Computed values

Q: What does DFT-HSE06 give for neutral P on the Ga site in GaAlB2P4 (space group Cm) (32-atom cell, μi = μi(pure element)) (remark: doubtful: it includes the strain energy of another functional's geometry)?
A: The defect formation enthalpy ΔHf is 2.2 eV.